formula	symmetry	method	holes' onset of fast impact ionisation by G0W0 [eV]	lifetime of electrons 15 eV above the conduction bottom by G0W0 [fs]	calculated band gap by G0W0, as the ionisation rates use it [eV]
ZnIn2NF5	Pmn2_1	G0W0 from r²SCAN	12.3	2.33	2.44